Computed values

We ran r2SCAN on an unrelaxed geometry taken from a crystal on gaseous Cr(C20H30Si) (C20H30Si has SMILES Cc1c(C)c(C)[c-]([Si](C)(C)[c-]2c(C)c(C)c(C)c2C)c1C) (from the crystal with space group P-1, 4 formula units per primitive cell) and found that its E(S = 0) − E(S = 1) is 138 kJ mol⁻¹ and its E(S = 2) − E(S = 1) is 158 kJ mol⁻¹.